First-principles data

When Li$_2$BiSbO$_4$ (P2/m) is calculated with TASK (remark: doubtful), the conduction-band effective mass is 0.46 m0.
When SrCaCdAsSb (Cmc21) (+1% uniaxial strain along [100]) is calculated with M11, the theoretical bandgap is 5.32 eV.
When Pt$_4$Mg$_3$In$_5$ (P$\bar{4}$3m) is calculated with PET-OMat-S (machine-learned potential), the lowest ω$_{opt}$(Γ) (< 0 if imaginary) is 61.62 cm-1.
We ran r²SCAN+rVV10 on wurtzite silicon carbide and found that its theoretical bandgap is 2.61 eV. In experiments on it, the band gap is 3.2 eV (2H).
When purple plague (AuAl$_2$) (Fm$\bar{3}$m) is calculated with DFT-HSE06, the lowest ω$_{opt}$(Γ) (< 0 if imaginary) is 227.8 cm-1.
We ran DFT-HSE06 on CoNbO3 (R-3) and found that its average volume per atom is 11.1 A^3/atom.
When AlGa4InP4Sb2 (C2, #5) is calculated with DFT-r2SCAN, the conduction-band effective mass is 0.13 m0.
When Ti$_5$Cr (Cmmm) is calculated with DFT (LDA), the DOS within ~0.2 eV of E$_F$ is 1.327 states/eV per atom.
When Mo$_2$PtAg (Pmm2) is calculated with DFT-PBEsol, the lowest ω$_{opt}$(Γ) (< 0 if imaginary) is 89.25 cm-1, the λ$_e$-ph is 0.355 and the mean free path of electrons at 300 K is 6.653 nm.
We ran DFT (LDA) on Ti2Ta2Ru (I4/mmm) (remark: doubtful: it includes the strain energy of another functional's geometry) and found that its ΔE$_f$ is -0.25 eV/atom.
When TlInSeBr6 (I-4) is calculated with DFT (LDA), the directional harmonic mean hole mass ⟨1/m$_h$*⟩⁻¹ is 1.195 m0, the Voigt–Reuss–Hill shear modulus is 6.97 GPa, the VRH Young's modulus is 19.25 GPa, the maximum zone-centre vibrational frequency of the computational cell is 221.4 cm-1, the VRH Poisson's ratio is 0.381 and the longitudinal acoustic velocity (polycrystalline average) is 2.516 km/s.
When TaNbCSn (P$\bar{3}$m1) is calculated with DFT-r2SCAN, the average volume per atom is 15.8 A^3/atom.